First-principles data

| Crystal | Case | Theory | Remark | Indium-115 quadrupolar coupling C_Q [MHz] |
|---|---|---|---|---|
| InGaZnO4 in the amorphous phase | In atom (bonded to 6 O; 3.17 Å from the defect) at interstitial H (charge -1; as H on metal; nearest metals Zn at 1.8 Å, In at 2.0 Å, Ga at 2.8 Å, Ga at 3.1 Å and In at 3.2 Å) | LAK on r²SCAN geometries | such values missed their lab check, which had only other elements; a learned potential made the glass; usually not the lowest form at this charge | -258 |